Simulation summary

Task: estimate the a mean-field microkinetic model on r²SCAN+rVV10//rev-vdW-DF2 (worse than guessing on published processes) result for Mo growth on Mo(110) by thermal ALD, half-cycle A: MoBr4, half-cycle B: SiH4 (doses: 10 Pa for 2 s then 100 Pa for 10 s, with 5 s purges) (remark: this model missed its lab check; some by-products' volatility is assumed; self-limited growth, with solid MoSi2 favoured).
Answer: net Mo growth per cycle (200 °C) 3.2 atoms/nm²

Task: estimate the a mean-field microkinetic model on rev-vdW-DF2 (worse than guessing on published processes) result for MoSi2 thermal ALD (Mo((CH3)3CN)2(N(CH3)2)2/purge/SiH3N(CH3)2/purge) on tetragonal MoSi2(112) with Si termination (doses: 10 Pa for 2 s then 100 Pa for 10 s, with 5 s purges) (remark: this model missed its lab check; growth from the precursor alone may be false; the model has no sink for the precursor's carbon, so any that stays limits growth; saturation is unsure, as dense layers rebuild the surface; no growth of MoSi2, with solid Si3N4 favoured; that may be false, as this functional puts deposition too far uphill).
Answer: net Mo growth per cycle (100 °C) 0.00 atoms/nm² and net Si growth per cycle (100 °C) 0.00 atoms/nm²

Q: What does a mean-field microkinetic model on optB88-vdW//rev-vdW-DF2 (worse than guessing on published processes) give for thermal ALD of Mo3Si on its own Si-terminated (110) face with the molybdenum precursor Mo(N(CH3)2)4 followed by the co-reactants SiCl4 and then H2 (doses: 10 Pa for 2 s then 100 Pa for 10 s then 100 Pa for 10 s, with 5 s purges) (remark: this model missed its lab check; growth from the precursor alone may be false; the model has no sink for the precursor's carbon, so any that stays limits growth; saturation is unsure, as dense layers rebuild the surface; unlimited, CVD-like growth from an endless supply of gas, off the film's composition, with solid C favoured; the precursor alone deposits more if its residues can form a compound)?
A: The net Mo growth per cycle (200 °C) is 82 atoms/nm² and the net Si growth per cycle (200 °C) is 1.5 atoms/nm².